compound & symmetry & case & functional & remark & result & measured \\
\hline
Na$_2$GeHfSe$_4$ & P2/m & V$_\text{Na}^{0}$ (site 2 of 2), 32-atom cell, from the pure elements & DFT-PBEsol & - & formation energy E$_f$ 1.8 eV & - \\
GeS$_2$ & I-42d & Li$_\text{Ge}$, 1 in 10 & DFT-r2SCAN & - & total spin moment m$_s$ of the cell 3 μ_B; maximum site-projected spin moment 0.363 μ_B & - \\
(110) Ca$_8$RhAg$_2$ surface & C2/m & 10.0 Å film & DFT-r2SCAN & - & WF 2.7 eV & - \\
HfZrS$_2$Te$_2$ & Cm & - & r2SCAN+D3(BJ) & - & length of lattice vector a 14.04 Å; lattice parameter b 3.825 Å; lattice parameter c 6.574 Å; mass density 6.013 g/cc; average nearest-neighbor distance 2.652 Å; β (conventional cell) 112.8 ° & - \\
BaCa$_3$Zn$_4$Sn$_4$ & C2/m & - & DFT-PBEsol & - & E$_{form}$ -0.5 eV/atom & - \\
(001) Zr$_3$NbBi surface & C2/m & 11.0 Å film & DFT-r2SCAN & - & density of states within about 0.2 eV of the Fermi energy 1.299 states/eV per atom & - \\
Pt$_7$Sn & Fm-3m & Ni$_\text{Pt}$ (next to 12 Pt), 1 in 28 & PET-OMat-S (machine-learned potential) & - & energy of substitution 0.0 eV & - \\
In2AlTeSe2 & Cm & - & r2SCAN+D3(BJ) & - & effective mass of electrons 0.16 m_0 & - \\
BaPtGa$_3$ & C2/c & Li$_\text{Ga}$ (5-fold site), 1 in 18 & DFT-HSE06 & - & density of states within about 0.4 eV of the Fermi energy 0.359 states/eV per atom & - \\
TaReSi & P-62m & (10-10) surface, 11.8 Å film & MS1 & - & WF 4.5 eV & - \\
(100) HfZrTa$_2$Si$_2$ surface & I4mm & 9.5 Å film & DFT-HSE06 & - & density of states within about 0.2 eV of the Fermi energy 0.630 states/eV per atom & - \\
(010) Ga$_2$AlP$_2$Sb surface & Cm & 4.0 Å film & DFT-r2SCAN & - & surface formation energy 0.6 J m-2 & - \\
La10Ge3As3 & P31m & neutral H interstitial, 48-atom cell & r2SCAN+SOC & - & density of states within about 0.4 eV of the Fermi energy 0.869 states/eV per atom & - \\
PbCd$_3$Se$_2$Te$_2$ & Cm & As$_\text{Te}$ (next to 4 Cd), 1 in 8 & DFT-r2SCAN & - & length of lattice vector a 16.37 Å; lattice parameter b 4.450 Å; lattice parameter c 7.715 Å; mean dopant–neighbour distance over the 4 closest atoms 2.616 Å; ΔV$_{atom}$/V$_{atom}$ -0.991 % & - \\
Cs2AuBi & Cmcm & Sb substituting for Bi, 1 in 8 & DFT-HSE06 & - & theoretical largest E$_g$ near the Fermi energy 1.383 eV; theoretical E$_{gap}$ (HOMO-LUMO) 1.383 eV & - \\
(101) Hf$_3$Si$_2$ surface & P4/mbm & 6.4 Å film & DFT-r2SCAN & - & average nearest-neighbor distance 2.597 Å; slab thickness between the outermost nuclei 5.526 Å; minimum interatomic distance 2.398 Å & - \\
Ru$_2$PtCoAl$_4$ & P4/mmm & - & PBEsol+SOC & - & density of states within about 0.4 eV of the Fermi energy 0.458 states/eV per atom & - \\
beta-Ba$_2$TiO$_4$ & - & H$_\text{O}$ (site 1 of 4), 1 in 16 & mBEEF & - & total spin moment m$_s$ of the cell 1 μ_B; maximum site-projected spin moment 0.552 μ_B & - \\
(100) PbSn$_4$Se$_5$ surface & C2/m & 18.3 Å film & SG4 & doubtful: it includes the strain energy of another functional's geometry & surface formation energy 0.4 J m-2 & - \\
Nb$_2$Pt & - & (101)-oriented film, about 12 Å thick, with V for the outermost Nb & DFT-PBEsol & - & net magnetization 0.2 μB/atom & - \\
(0001) PdAu$_2$Zn$_2$ surface & R-3m & 9.5 Å film & DFT-HSE06 & doubtful & density of states within about 0.2 eV of the Fermi energy 0.198 states/eV per atom & - \\
(11-20) Co$_4$PtNi surface & P6/mmm & 8.0 Å film & HSE12s & doubtful: it includes the strain energy of another functional's geometry & surface formation energy 0.7 J m-2 & - \\
(001) Sc$_2$Ti$_2$Sn$_2$N surface & I4/mmm & 7.4 Å film & WC & - & surface formation energy 0.8 J m-2 & - \\
InGa$_4$NAs$_4$ & Cm & In$_\text{Ga}^{0}$ (site 3 of 4), 30-atom cell, from the pure elements & PET-OMat-S (machine-learned potential) & - & formation energy E$_f$ 0.5 eV & - \\
Sc$_2$Zr$_3$C$_4$ & C2/m & Hf$_\text{Zr}$ (6-fold site), 1 in 9 & r2SCAN+SOC & - & density of states within about 0.4 eV of the Fermi energy 0.354 states/eV per atom & - \\
CsCl-type CaHg & Pm-3m & (110) surface, 15.8 Å film & DFT-r2SCAN & - & theoretical energy gap 0.0 eV & bulk CaHg (B2 (CsCl type), Pm-3m): band gap 0 eV (a metal, no gap) \\
(11-20) EuCdPb surface & P6$_3$mc & 7.5 Å film & HSEsol & - & net magnetization 2.3 μB/atom & - \\
(111) RhIn$_2$ surface & Fm-3m & 10.9 Å film & DFT-PBEsol & - & surface formation energy 0.9 J m-2 & - \\
TiMo$_3$S$_6$Se$_2$ & Pm & - & r2SCAN+D3(BJ) & - & length of lattice vector a 5.622 Å; lattice parameter b 3.229 Å; lattice parameter c 12.39 Å & - \\
W$_5$Mo & C2/m & - & EAM (force field) & - & cell volume per atom 16 Å³/atom & - \\
1T-TiTe$_2$ & - & Au$_\text{Ti}$, 1 in 9 & vdW-DF-cx & - & density of states within about 0.4 eV of the Fermi energy 0.548 states/eV per atom & - \\
Sr$_2$Ni$_3$AuSb$_4$ & C222 & As$_\text{Sb}$ (site 1 of 3), 1 in 12 & MS-B86bl & - & density of states within about 0.4 eV of the Fermi energy 0.488 states/eV per atom & - \\